Simulation summary

Formula, Case, Method, Remark, Result
bare W(110) surface, "reaction Mo(CO)6 → Mo(CO)5* + CO* at a full inhibitor layer of ethanethiol (bound by EtSH → C2H5S* + ½ H2; 6.1 per nm²), less one molecule per cell,, surface cell area 1.48 nm², p = 10 Pa", transition-state theory on optB88-vdW//r2SCAN+rVV10, "not checked against measurements; from a constrained structure, not a true saddle; other bonds change too; the inhibitors move aside, over an unknown barrier; the top may be a constrained point on the way into the layer; with estimated vibrations", "lg(k_rev/s⁻¹), T = 250 °C 0.5"
OH-terminated amorphous SiO2 (4.1 OH nm⁻²), "reaction O-H* + Mo(PhEt)2 → O-Mo(PhEt)(PhEt·H)* (Mo(PhEt)2 = bis(ethylbenzene)molybdenum) at a full inhibitor layer of trimethoxy(propyl)silane (bound by Si(nPr)(OMe)3 + H* → SiC5H13O2* + CH4O; 2.8 per nm²), less one molecule per cell,, surface cell area 1.45 nm², p = 10 Pa", transition-state theory on rev-vdW-DF2//r2SCAN+rVV10, not checked against measurements; a spectator ligand has slipped on or left its metal; an unconfirmed saddle; one patch of a glass that a learned potential made; the slab has a lower form; with estimated vibrations, "lg(k_rev/s⁻¹), T = 250 °C 9.5"
bare Ru(0001) surface, "reaction Ru(tmm)(CO)3 → Ru(tmm)(CO)2* + CO* (Ru(tmm)(CO)3 = tricarbonyl(trimethylenemethane)ruthenium) at a full inhibitor layer of methanethiol (bound by MeSH → CH3S* + ½ H2; 6.3 per nm²), surface cell area 1.57 nm², p = 10 Pa", transition-state theory on rev-vdW-DF2//r2SCAN+rVV10, "not checked against measurements; a spectator ligand has slipped on or left its metal; from a constrained structure, not a true saddle; the inhibitors move aside, over an unknown barrier; the top may be a constrained point on the way into the layer; with estimated vibrations", "lg(k_rev/s⁻¹), T = 250 °C 0.2"
amorphous Si3N4 with 4.3 NH2 and 4.3 NH per nm², "reaction N-H* + SiMe2Cl2 → N-SiMe2Cl* + HCl (SiMe2Cl2 = dichlorodimethylsilane), 1.16 nm² cell, gas at 10 Pa", transition-state theory on HSE06-D3(BJ)//r2SCAN+rVV10, r2SCAN+rVV10 missed its lab check on sticking probabilities; its edge-sharing tetrahedra may be unusually reactive; one patch of a glass that a learned potential made; other bonds change too; the adsorbed by-product has given its proton to another atom; the slab has a lower form, "lg(k_rev/s⁻¹), T = 250 °C -1.3"
OH-terminated amorphous HfO2 (6.7 OH nm⁻²), "reaction [C4H9O3P]H* + Hf(OtBu)4 → [C4H9O3P]Hf(OtBu)3* + tBuOH (Hf(OtBu)4 = tetrakis(tert-butoxo)hafnium) at a full inhibitor layer of butylphosphonic acid (bound by BuPO3H2 + OH* → PC4H10O3* + H2O; 3.3 per nm²), less one molecule per cell,, surface cell area 1.19 nm², p = 10 Pa", transition-state theory on HSE06-D3(BJ)//r2SCAN+rVV10, not checked against measurements; one patch of a glass that a learned potential made; other bonds change too; with estimated vibrations, "lg(k_rev/s⁻¹), T = 250 °C 7.7; Ea,des of the gaseous product at 250 °C (Arrhenius) 0.64 eV; log10 of the rate coefficient for desorption of the gaseous product in s⁻¹ at 250 °C 12.9"
amorphous Al2O3 with 7.2 OH per nm², "reaction O-H* + SiH3Cl → O-SiH3* + HCl, 1.11 nm² cell, gas at 10 Pa", transition-state theory on HSE06-D3(BJ)//r2SCAN+rVV10, r2SCAN+rVV10 missed its lab check on sticking probabilities; a higher saddle may lie on the way; one patch of a glass that a learned potential made; other bonds change too; the saddle may be that of another motion; the slab has a lower form, "lg(k_rev/s⁻¹), T = 250 °C 7.0; log10 of the reactive sticking probability at 250 °C -1.5"
H-terminated 4H-SiC(0001) (one H per surface Si atom), "reaction Si-H* + MoOCl4 → Si-Cl* + MoHOCl3, surface cell area 0.98 nm², p = 10 Pa", transition-state theory on rev-vdW-DF2//r2SCAN+rVV10, this method missed its lab check on sticking probabilities; on the hexagonally stacked one of this polytype's two terraces; with estimated vibrations, "lg(k_rev/s⁻¹), T = 250 °C -7.0; log10 of the reactive sticking probability at 250 °C -18.6"
bare Cu(111) surface, "reaction Zr(NMe2)4 → C8H23N4Zr* + H* (by C-H scission; Zr(NMe2)4 = tetrakis(dimethylamido)zirconium) at a full inhibitor layer of butanethiol (bound by BuSH → C4H9S* + ½ H2; 6.1 per nm²), less one molecule per cell,, surface cell area 1.48 nm², p = 10 Pa", transition-state theory on rev-vdW-DF2//r2SCAN+rVV10, "not checked against measurements; a product has no bond to the surface, and might desorb; with estimated vibrations", "lg(k_rev/s⁻¹), T = 250 °C 0.1"